MgGeAsP (I212121), 1 + 1 superlattice by GLLB-SC → hole conductivity effective mass (directional harmonic mean) 0.270 m_e
Ag2CuSn (Pm) by GGA-PBEsol → average distance d_avg from Cu to the 12 nearest atoms 2.856 Å
AsSI (Pnma) by HSE06@PBE → theoretical band gap 1.93 eV
SnSSe, atomically thin sheet, bilayer, parallel stacking, Se over S by LDA → theoretical band gap 0.56 eV